First-principles data

Task: estimate the PET-MAD-S 1.6 (machine-learned potential) result for ScAlGe [P4/nmm].
Answer: formation energy from the elements -0.6 eV/atom

Task: estimate the rVV10 result for YSc4AlN6 [Pm].
Answer: calculated largest gap near EF 0.262 eV and calculated E_gap (HOMO-LUMO) 0.262 eV

Q: What does PBEsol give for the point defect Fe_V (site 4 of 5) in orthorhombic V12AuSi3 [No. 47] (substitution level 1/24)?
A: The DOS within ~0.4 eV of EF is 1.125 states/eV per atom.

Q: What does r2SCAN give for the neutral point defect v_K in tetragonal K2FeGeTe4 [No. 121] (simulation box of 32 atoms)?
A: The mean outward relaxation of the nearest neighbours around the defect is -0.068 Å and the maximum host-atom displacement Δr_max is 0.438 Å.